DFT results

Compound, Space group, Case, Functional, Result
orthorhombic Bi2Zr3Sb, Cmcm, -, r2SCAN, maximum distance from Bi to its first-shell neighbors 3.354 Å
orthorhombic BiN2F5, Immm, +1.5% biaxial strain parallel to (100), HSE06+D3, maximum distance from Bi to its first-shell neighbors 2.134 Å; ε⊥ (normal to the (100) plane) -0.080 %
monoclinic bismuth selenide, C2/m, at p = 3 GPa, HSE06+D3, maximum distance from Bi to its first-shell neighbors 3.036 Å; change in cell volume -11.06 %
monoclinic Bi2AsSe2, C2/m, at p = 2 GPa, r2SCAN+D3(BJ), maximum distance from Bi to its first-shell neighbors 3.040 Å; change in cell volume -4.782 %
monoclinic Bi4Te4SeS, P2/m, uniaxial strain ε = -0.75% along [010], HSE06+D3, maximum distance from Bi to its first-shell neighbors 3.066 Å; mean transverse normal strain 0.269 %
monoclinic Bi3As5Te6, Pm, -2% biaxial strain parallel to (001), r2SCAN, maximum distance from Bi to its first-shell neighbors 3.236 Å; ε⊥ (normal to the (001) plane) 3.458 %
triclinic W2BiCuO8, P1, at p = 10 GPa, PBEsol, maximum distance from Bi to its first-shell neighbors 2.388 Å; change in cell volume -14.72 %
monoclinic Ge2Bi2Te5, Cm, -0.8% biaxial strain parallel to (100), HSE06, maximum distance from Bi to its first-shell neighbors 3.461 Å; ε⊥ (normal to the (100) plane) 0.389 %
monoclinic Bi2RuO6, C2/m, -1.6% biaxial strain parallel to (100), r2SCAN, maximum distance from Bi to its first-shell neighbors 2.629 Å; ε⊥ (normal to the (100) plane) 2.097 %
monoclinic BiGaS, C2/m, -0.5% biaxial strain parallel to (100), HSE06+D3, maximum distance from Bi to its first-shell neighbors 2.969 Å; ε⊥ (normal to the (100) plane) 0.414 %
orthorhombic BiAuCs2, Cmcm, +3% biaxial strain parallel to (100), HSE06, maximum distance from Bi to its first-shell neighbors 2.760 Å; ε⊥ (normal to the (100) plane) -1.150 %
monoclinic Bi6S2Te7, C2/m, -3% biaxial strain parallel to (100), r2SCAN+D3(BJ), maximum distance from Bi to its first-shell neighbors 3.264 Å; ε⊥ (normal to the (100) plane) 7.141 %
monoclinic La6As2SbBi3, C2/m, +1% biaxial strain parallel to (010), r2SCAN, maximum distance from Bi to its first-shell neighbors 3.365 Å; ε⊥ (normal to the (010) plane) -0.700 %
LaBiO4, C2/c, -1% uniaxial strain along [010], HSE06, maximum distance from Bi to its first-shell neighbors 2.325 Å; mean transverse normal strain 0.260 %
BiSe2, C2/m, -3.6% uniaxial strain along [010], HSE06+D3, maximum distance from Bi to its first-shell neighbors 2.972 Å; mean transverse normal strain 0.801 %
monoclinic BiLuO4, P2_1/c, uniaxial strain ε = +1% along [001], HSE06, maximum distance from Bi to its first-shell neighbors 2.140 Å